Computed values

formula & case & method & remark & result \\
\hline
MeCHO adsorbed on α-cristobalite SiO2(101) with 2.4 OSiMe3 and 2.4 OH per nm² & coverage 0.61 per nm², intact & r2SCAN+rVV10 & distant slab atoms move, so it may depend on the cell's size; one of several forms of this termination; at best metastable, as a reacted form is lower in r2SCAN+rVV10 & net charge of the adsorbed species by Bader partitioning 0.03 e; vacuum level shift upon adsorption -0.21 eV \\
amorphous InGaZnO4 of low density (4.75 g/cm³) & O atom (bonded to 1 In, 1 Ga and 1 Zn; 3.27 Å from the defect) at interstitial H (charge -1; as a hydroxyl; nearest metals Ga at 2.5 Å, Zn at 2.7 Å, In at 2.8 Å, In at 3.1 Å and In at 3.1 Å) & r2SCAN & such values missed their lab check; a learned potential made the glass; metals trap two of the electrons, and in HSE06 such forms are almost never as stable as charge +1; includes a lasting rearrangement of the glass & nuclear quadrupole coupling constant C_Q of ¹⁷O 5.90 MHz; asymmetry parameter of the nuclear quadrupole interaction 0.82 \\